When C3 Cr1 Ti1 W1 (P3m1, no. 156) is calculated with WC, the net magnetization is 0.30 μB/atom.
When Eu1 H1 O1 (R-3m, no. 166) is calculated with PBEsol+SOC, the net magnetization is 1.99 μB/atom.
When Co1 Mn2 Zn1 (P4mm, no. 99) is calculated with DFT-LDA, the net magnetization is 1.64 μB/atom.
When MgVO3 (Cmcm) is calculated with HISS, the net magnetization is 0.20 μB/atom.
When Co3 Fe2 Pd1 (P4mm, no. 99) is calculated with hybrid DFT (HSE06) (remark: doubtful: the cell isn't fully relaxed), the net magnetization is 2.10 μB/atom.
We ran mBJ on NaLi2MoF6 (R-3) (+3% uniaxial strain along [0001]) and found that its net magnetization is 0.30 μB/atom.
When Cs1 Cu1 F6 Fr2 (Fm-3m, no. 225) (lattice fixed to that of Fr2CsAgF6) is calculated with DFT (r2SCAN), the net magnetization is 0.20 μB/atom.
When Gd2BiO2 (I4/mmm) is calculated with HSE12, the net magnetization is 2.81 μB/atom.